Calculated properties

Task: estimate the optB88-vdW//r2SCAN+rVV10 result for the reaction O-H* + Hf(NEtMe)4 → O-Hf(NEtMe)3* + HNEtMe (Hf(NEtMe)4 = tetrakis(ethylmethylamido)hafnium) at a full inhibitor layer of ethanol (bound by EtOH + OH* → C2H5O* + H2O; 5.9 per nm²) on a-HfO2 with a surface OH coverage of 6.7 per nm² (1.19 nm² surface unit cell) (remark: not checked against measurements; a lower path may exist; crowded by its periodic images; from a constrained structure, not a true saddle; one patch of a glass that a learned potential made).
Answer: ΔE‡ (from the adsorbed state) 5.54 eV